DFT results

[r2SCAN] TaMnAl5Si (tantalum manganese aluminum silicide) in P4/mmm: V/N = 15 Å3/atom
[r2SCAN+rVV10] Li2AgAlAs2 (lithium silver aluminum arsenide) in I-42d: modulus of elasticity in shear = 42 GPa, Young's modulus = 104 GPa